Computed values

## FeIr2Rh (I-4m2, No. 119), P = 2 GPa
LDA (VWN) results
magnetization M: 0.65 μ_B/atom

## Sc3Mn2Pd (P4/mmm, No. 123)
HSE06 results
magnetization M: 1.34 μ_B/atom